Calculated properties

According to r2SCAN, Rb₂NiSi₂O₆ (C222₁) has a largest atomic spin magnetic moment of 1.660 μ_B.
According to PBE+U, Li₂CuCoO₃ (P4₂/mnm) has a largest atomic spin magnetic moment of 2.070 μ_B.
According to PBE+U, Ba₂SrNi₂O₅ (Immm) has a largest atomic spin magnetic moment of 1.700 μ_B.
At the r2SCAN level, Zn2Mn3SbO8 (P63mc) shows a largest atomic spin magnetic moment of 4.270 μ_B.
At the PBE+U level, Ba2VIrO6 (Fm-3m) shows a largest atomic spin magnetic moment of 0.000 μ_B.
According to PBE+U, MgMnB₃O₇ (Cmme) has a largest atomic spin magnetic moment of 3.880 μ_B.
At the PBE level, CoBr2 (P-3m1) shows a largest atomic spin magnetic moment of 2.372 μ_B. In the lab, CoBr2 (P-3m1) shows an ordered moment of 2.86 μB (for Co, 4.2 K).
According to PBE+U, Mg₁₆GdAl₁₂ (R3m) has a largest atomic spin magnetic moment of 6.970 μ_B.